We ran rev-vdW-DF2//r2SCAN+rVV10 on the etch step (*CH2)(*O)2SiF + H(g) → (*CH2)(*O)SiHF + *O• (H• breaking the Si-O back bond, from the Si side; CH2 in place of one of the site's O neighbours) on α-cristobalite SiO2(101) with 4.9 single silanols per nm² (1.63 nm² cell) (remark: not checked against measurements) and found that its pre-reaction adsorption energy (negative = favorable) is -0.08 eV, its ΔE_rxn from isolated reactants to product is 1.83 eV and its relative energy of the product at the best site found (separated reactants as zero) is 1.77 eV.
We ran rev-vdW-DF2//r2SCAN+rVV10 on the etch step (*Ge)GeH3 + H2O(g) → *GeH + GeH3(OH)(g) (H2O breaking the last Ge-Ge back bond) on (111) surface of germanium with every outermost atom terminated by a single hydrogen atom (periodic slab with a lateral area of 1.25 nm²) (remark: not checked against measurements) and found that its pre-reaction adsorption energy (negative = favorable) is -0.12 eV, its relative energy of the separated products (separated reactants = 0) is 0.53 eV, its ΔE (separated reactants → adsorbed products) is 0.32 eV and its E_des of the gaseous product is 0.22 eV.
We ran rev-vdW-DF2//r2SCAN+rVV10 on the etch step (*N)2(*NH)SiCl + HF(g) → (*N)(*NH)SiClF + *NH (HF breaking the Si-N back bond (to *N)) on (0001) surface of β-Si₃N₄ terminated by Cl (6.0 nm⁻²) and NH (6.0 nm⁻²) (periodic slab with a lateral area of 1.50 nm²) (remark: not checked against measurements) and found that its pre-reaction adsorption energy (negative = favorable) is -0.16 eV, its ΔE_rxn from isolated reactants to product is 0.13 eV and its relative energy of the product at the best site found (separated reactants as zero) is 0.03 eV.